Simulation summary

* Ta7C3 in #173: r²SCAN ρ 15.05 g cm⁻³, energy relative to competing phases 96 meV per atom, cohesive energy E_c 8.39 eV per atom, density of states at the Fermi energy 0.31 per eV per atom
* Sc6In2N in #225: r²SCAN (remark: the magnetic order is undecided) magnetic moment per atom 0.24 μB per atom
* Pnnm PtGe2(010) on Fm-3m KBr(100): r2SCAN+rVV10 (remark: this method failed a lab check: work of separation) ideal work of separation (W_sep) 0.287 J/m^2
* Ru5Si3(110)/TlBr(110) stack: r2SCAN+rVV10 with HSE06 band edges (remark: this method failed a lab check: a barrier's change between two metals on one substrate) n-type Schottky barrier -0.00973 eV, p-type Schottky barrier 1.86 eV
* Ca2BiScO6 in #14, partner: Ag(111): r²SCAN r2SCAN work of adhesion to Ag(111) 0.22 J/m^2, wetting ratio with the silver (111) surface calculated using the r²SCAN meta-GGA 0.12
* BaNb4O11 in P6322: G0W0 from r2SCAN (with r2SCAN's spin-orbit coupling added) theoretical spin-orbit-corrected G0W0 minimum direct gap 4.32 eV, theoretical E_g,dir − E_g (G0W0+SOC) 0.19 eV
* T2-Ta5SiB2: r²SCAN average volume per atom 13.9 Å³/atom
* ErAs/InAs(110) Schottky contact: r2SCAN with HSE06 band edges (remark: this method failed a lab check: a barrier's change between two contacts on one III–V crystal; this method failed a lab check: a barrier's change between two nitrides or other such compounds on Si or Ge; 4f levels left out) n-type Schottky barrier -0.255 eV, p-type Schottky barrier 0.504 eV
* ZnSe(110) on RbLuS2(10-14): r2SCAN+rVV10 ideal work of separation (W_sep) 0.526 J/m^2, shortest nearest-neighbor distance across the interface 2.37 Å, interface dipole Δ 1.23 eV
* P4/nmm PbClF(001) on Amm2 BaTiO3(100): r2SCAN+rVV10 with HSE06 band edges valence band offset of PbClF with respect to BaTiO3 -1.23 eV, conduction band offset of PbClF with respect to BaTiO3 -0.462 eV
* Te(10-10) with a hexagonal CdS(10-10) overlayer: r2SCAN+rVV10 with HSE06 band edges valence band offset of CdS with respect to Te -1.32 eV, conduction band offset of CdS with respect to Te 0.458 eV [lab value: Te on CdS: Schottky barrier for electrons 1.1 eV]
* NaBiO3(0001) on hexagonal MoS2(0001): r2SCAN+rVV10 ideal work of separation (W_sep) 0.327 J/m^2, shortest nearest-neighbor distance across the interface 2.99 Å, interface dipole Δ -0.693 eV
* vertical PtTeS/WSSe heterostructure of monolayers: r2SCAN+rVV10 with HSE06 band edges (remark: unreliable, as it has next to no gap; this method failed a lab check: barrier for holes) valence band offset of WSSe with respect to PtTeS 1.05 eV
* Ca5Ge3 on SiGe(110): r2SCAN with HSE06 band edges n-type Schottky barrier 0.837 eV, p-type Schottky barrier 0.197 eV
* LuPd(100)/CaO(100) stack, fit 2: r2SCAN+rVV10 with HSE06 band edges (remark: this method failed a lab check: a barrier's change between two metals on one substrate) n-type Schottky barrier 1.89 eV, p-type Schottky barrier 3.42 eV
* BaF2(111) on BaAgSb(0001): r2SCAN+rVV10 ideal work of separation (W_sep) 0.295 J/m^2, shortest nearest-neighbor distance across the interface 2.67 Å, interface dipole Δ 0.161 eV
* Sb2Se3(100) with a TiO2(112) (I41/amd) overlayer: r2SCAN+rVV10 with HSE06 band edges valence band offset of TiO2 with respect to Sb2Se3 -2.80 eV, conduction band offset of TiO2 with respect to Sb2Se3 -0.552 eV [lab value: the interface of TiO2 with Sb2Se3: conduction band offset 0.74 eV (Sb2Se3's edge is the higher, film, from valence band offset and separately derived band gaps, HAXPES Kraut method)]
* (10-17)-oriented TiW2B6 surface in #166: r²SCAN E_vac − E_F 4.81 eV
* MgCN2(01-12) with a MgGeAs2(100) overlayer: r2SCAN+rVV10 with HSE06 band edges valence band offset of MgGeAs2 with respect to MgCN2 1.89 eV, conduction band offset of MgGeAs2 with respect to MgCN2 -1.63 eV
* TaO2(110) on MgI2(0001): r2SCAN+rVV10 shortest nearest-neighbor distance across the interface 3.21 Å, interface dipole Δ 0.110 eV
* cubic HfO2(110) with a ZnTe(110) overlayer: r2SCAN+rVV10 with HSE06 band edges valence band offset of ZnTe with respect to HfO2 2.69 eV, conduction band offset of ZnTe with respect to HfO2 -0.711 eV
* La2SiO5(100) covered by Ru(0001): r2SCAN+rVV10 with HSE06 band edges n-type Schottky barrier 2.68 eV
* Pt(111) on LiNbO2(0001): r2SCAN+rVV10 (remark: this method failed a lab check: work of separation) ideal work of separation (W_sep) 1.44 J/m^2
* Fm-3m Na2Te(110) on R3m InGaZnO4(11-20): r2SCAN+rVV10 ideal work of separation (W_sep) 0.758 J/m^2, shortest nearest-neighbor distance across the interface 2.21 Å, interface dipole Δ -0.668 eV